DFT results

With HSE06, we obtain for the complex formed by a N interstitial and a N interstitial (Nᵢ–Nᵢ) in 4H-silicon carbide in P6₃mc (4H polytype, charge -1, spin 1/2, about C1 symmetry, nucleus: C with 4 Si at 1.82 to 1.94 Å, 2.36 Å from the atom with the most spin) (remark: this charge is never the stable one) a principal ¹³C hyperfine value (smallest in size) of 41.9 MHz, a principal ¹³C hyperfine value (middle in size) of 42.4 MHz, a principal ¹³C hyperfine value (largest in size) of 60.7 MHz and a core-polarization part of the isotropic ¹³C hyperfine coupling of -5.75 MHz.